First-principles data

1. Ta6FeNi in Pm-3: SevenNet-l3i5 (machine-learned potential) (remark: without LO-TO splitting) highest-frequency Γ mode without LO–TO splitting 226 cm⁻¹
2. MoSTe in R3m, +1.5% biaxial strain in the (0001) plane: PBE0 computed minimum direct band gap 2.518 eV
3. tantalum niobium nitride TaNb5N6 in Cm: PET-MAD-S 1.6 (machine-learned potential) Voigt–Reuss–Hill shear modulus 213.9 GPa, Hill-averaged Young's modulus 515.3 GPa, Poisson's ratio (Voigt–Reuss–Hill average) 0.205, longitudinal sound velocity vl (polycrystalline) 7.890 km/s, transverse wave speed cT in a polycrystalline solid 4.808 km/s, Debye characteristic temperature from elastic data 712.9 K
4. Se3SnTeZr, sheet, lattice parameters set to ZrTiSe3Te values: DFT-r2SCAN computed energy band gap 0.0 eV
5. zinc-blende AlP in F-43m: DFT-r2SCAN mean high-frequency relative permittivity 7.325, isotropically averaged refractive index n(λ → ∞) 2.707, birefringence Δn (ne − no) 0.000 [experiment: electronic permittivity = 7.4 (cubic), refractive index = 3 (zincblende, 298 K)]
6. hafnium zirconium titanium oxide HfZrTi2O8 in Cmm2, uniaxial [100] strain of +1%, laterally clamped: PET-MAD-S 1.6 (machine-learned potential) (remark: without LO-TO splitting) highest-frequency Γ mode without LO–TO splitting 785 cm⁻¹
7. t-HfO2: DFT-PBE static εr 137 [experiment: HfO2 (phase not stated): static permittivity = 25 (298 K)]
8. NbPt2SeTe5 in P3m1: DFT (LDA) (remark: doubtful: it includes the strain energy of another functional's geometry) formation energy from the elements -0.4 eV/atom
9. hafnium niobium oxide HfNbO4 in P-4m2, -3.6% axial strain in the [110] direction: DFT-PBE electronic density of states near the Fermi level (within about 0.2 eV) 0.646 states/eV per atom, strain-induced change in total energy 15.95 meV atom⁻¹, uniaxial normal stress (compression negative) -12.65 GPa
10. barium iridium oxide Ba2IrO4 in I4/mmm, uniaxial [100] strain of +3%, laterally clamped: MACE-MPA-0 (machine-learned potential) (remark: without LO-TO splitting) highest-frequency Γ mode without LO–TO splitting 487 cm⁻¹
11. In4Te2SeS in I-4m2, +4.5% biaxial strain in the (001) plane: PET-MAD-S 1.6 (machine-learned potential) atomic volume 29 Å³ per atom
12. BrCdI in P-4m2, lattice parameters set to HgBrI values: PBE+D3(BJ) elastic modulus C33 13.95 GPa, elastic modulus C44 5.78 GPa
13. ordered RuCl2.5Br0.5 in Amm2: PBE+D3(BJ) formation energy from the elements -0.6 eV/atom
14. mercury copper arsenide HgCuAs in P4/nmm: PET-MAD-S 1.6 (machine-learned potential) atomic volume 18 Å³ per atom
15. MoSeTe3W in P3m1: MACE-MPA-0 (machine-learned potential) (remark: doubtful: it includes the strain energy of another functional's geometry) formation energy from the elements -0.3 eV/atom
16. magnesium cadmium zinc oxide MgCdZnO3 in P3m1: MACE-MPA-0 (machine-learned potential) atomic volume 14 Å³ per atom